DFT results

When an In dangling bond (backed by two P and one O) with Mg in place of the In near the interface of Al2O3 on In-terminated InP(001) (InP side, 0.4 Å from interface 1, i.e. the upper (001) face of InP with cation termination meeting Al₂O₃) is calculated with HISS (remark: one site in one model; shallow levels aren't counted), the stable charge from the valence band maximum to the conduction band minimum of InP is 0.00 e.